{"formula": "amorphous SiO2 with 4.1 OH per nm²", "case": "reaction O-Si(OEt)3* + H2O → O-Si(OH)(OEt)2* + EtOH (co-reactant's ligand exchange; following O-H* + Si(OEt)4 → O-Si(OEt)3* + EtOH; the grafted Si is bonded to one O of the surface), 1.45 nm² cell", "xc": "transition-state theory on rev-vdW-DF2//r2SCAN+rVV10", "remark": "r2SCAN+rVV10 missed its lab check on barriers; a higher saddle may lie on the way; a lower path may exist; one patch of a glass that a learned potential made", "log10 of the rate coefficient in s⁻¹ for crossing the barrier out of the adsorbed state at 300 °C": 2.8, "log10 of the rate coefficient in s⁻¹ for crossing the barrier out of the adsorbed state at 400 °C": 4.0}
{"formula": "hydroxyl-covered monoclinic HfO2(-111) with OH densities of 2.3 nm⁻² (terminal) and 2.3 nm⁻² (bridging)", "case": "Cl atom (bonded to Si, and to Hf of the surface; Cl-Si 2.26 Å, Cl-surface Hf 2.70 Å) of intact adsorbed SiCl4, coverage 0.76 per nm²", "xc": "PBEsol ΔSCF on r2SCAN+rVV10 geometries", "remark": "not checked against measurements; at best metastable, as a reacted form is lower", "Cl 2p3/2 core-electron binding energy shift (ΔCEBE) relative to Cl bound to Si in an isolated SiCl4 molecule [eV]": -2.54}
{"formula": "Pd9Si2", "sg": "Pnma", "xc": "r2SCAN+rVV10//rev-vdW-DF2", "remark": "counts from a falsely ferromagnetic state of an element", "ΔHf(298 K), harmonic approximation [eV/atom]": -0.453}
{"formula": "silicon carbide (SiC)", "sg": "F-43m", "case": "in tension along [110], other stresses relaxed", "xc": "r2SCAN", "transverse strain ε_[001] under an applied tensile strain of 1% [%]": -0.4, "transverse strain ε_[001] under an applied tensile strain of 2.5% [%]": -0.9, "transverse strain ε_[001] under an applied tensile strain of 5% [%]": -1.8, "transverse strain ε_[001] under an applied tensile strain of 7.5% [%]": -2.7, "transverse strain ε_[001] under an applied tensile strain of 10% [%]": -3.6, "transverse strain ε_[001] under an applied tensile strain of 12.5% [%]": -4.5}
{"formula": "C segregant at the coincidence interface between Cu(111) and β-Si3N4(0001)", "case": "substituting for Cu 3.2 Å from the interface plane, one solute atom per 0.50 nm², matched at 9:1 surface cells, rotated by 0°, Si3N4 strained by -0.3% and -0.3%", "xc": "r2SCAN", "remark": "not checked against measurements; an idealized interface, with no sites tried inside the Si3N4; the solute relaxes over 1 Å off that site", "energy of the segregated solute minus that of the solute on an interstitial site in bulk Cu [eV]": 0.18}
{"formula": "[Ru(C7H6N2)(OH)(H2O)4]2+ in water", "case": "octahedral, doublet, ligand bound by 1 ring N, protonated at ring N; ligand, in any protonation state: benzimidazole", "xc": "B3LYP-D4/C-PCM with 12 explicit outer waters", "Ru–N(ligand ring) bond length (mean) [angstrom]": 2.035, "mean ruthenium–oxygen distance for coordinated OH⁻ [angstrom]": 1.963, "⟨r(Ru–OH2)⟩ [angstrom]": 2.101, "number of solute–H···OH₂ hydrogen bonds to the outer waters": 10, "number of hydrogen bonds accepted from outer-sphere water molecules": 2}
{"formula": "BCl3 adsorbate on a fluorinated m-ZrO2(-111) slab, 18.0 F atoms/nm²", "case": "coverage 0.75 per nm², intact", "xc": "r2SCAN+rVV10", "remark": "not checked against measurements; the surface is metastable, as it has a lower form; a bond of the surface opens", "E_slab+ads − E_slab − E_ads,free [eV]": -0.44}
{"formula": "gaseous In(O2CH)2", "case": "name: bis(formato)indium", "xc": "ωB97M-V//ωB97X-D3(BJ)", "In 5s component of the MO emptied upon vertical ionization [%]": 43, "In 5p component of the MO emptied upon vertical ionization [%]": 24, "O 2p component of the MO emptied upon vertical ionization [%]": 23, "hole-orbital weight outside the occupied free-atom shells (vertical ionization) [%]": 6, "RMS radius of the orbital vacated by vertical ionization [angstrom]": 1.9}
{"formula": "Si(100)-(2×1), with one H on each dimer atom", "case": "reaction Mo(MeCp)(CO)2(NO) → MoC8H7NO3* (in which the surface's Si-Si bond parts; Mo(MeCp)(CO)2(NO) = dicarbonyl(methylcyclopentadienyl)(nitrosyl)molybdenum), 1.18 nm² cell, gas at 10 Pa", "xc": "transition-state theory on r2SCAN+rVV10", "remark": "this method missed its lab check on sticking probabilities; a higher saddle may lie on the way; with estimated vibrations", "base-10 logarithm of the Arrhenius A factor for reaction from the adsorbed precursor state in s⁻¹ at 250 °C": 12.7, "log10 of the rate constant from the adsorbed state in s⁻¹ at 250 °C": -11.5}
{"formula": "bare ruthenium(0001)", "case": "bis(ethylcyclopentadienyl)ruthenium adsorbed on a full inhibitor layer of 3-hexyne (bound by hexyne → C6H9* + ½ H2; 3.2 per nm²), 1.57 nm² cell", "xc": "transition-state theory on optB88-vdW//r2SCAN+rVV10", "remark": "not checked against measurements; with estimated vibrations", "Arrhenius activation energy of molecular desorption at 250 °C [eV]": 0.81, "log10(k_des/s⁻¹) for molecular desorption at 150 °C": 8.6, "log10(k_des/s⁻¹) for molecular desorption at 250 °C": 10.4, "log10(k_des/s⁻¹) for molecular desorption at 350 °C": 11.7}
{"formula": "YHg", "sg": "Pm-3m", "xc": "RPBE + Boltzmann transport with electron-phonon scattering", "remark": "the same calculation in r2SCAN missed its lab check", "phonon-limited electrical resistivity at 295 K [micro-ohm cm]": 34.4, "EMFP at 295 K (ρλ product / phonon-limited resistivity) [nm]": 3.71}
{"formula": "α-aluminium oxide", "case": "Be at the Al position, charge -1, Be relaxed off the site, no free-carrier scattering, 1e20 defects/cm³, averaged over directions", "xc": "HSE06 (partly with r2SCAN force constants) + T-matrix and Boltzmann transport", "remark": "the same calculation in r2SCAN missed its lab check on dopants that give free carriers; the defect's scattering is probably a little low", "lattice thermal conductivity suppression (1 − κL/κL,0) at 300 K [%]": 12, "increase in thermal resistivity at 300 K [m K/kW]": 3.8}